DFT results

Compound; Symmetry; Functional; Remark; Enthalpy of mixing ΔH_mix from the R3m end members LaTlSSe and LaTlSTe [meV/atom]
La3Tl3S3TeSe2; Cm; WC; doubtful: it includes the strain energy of another functional's geometry; 3.796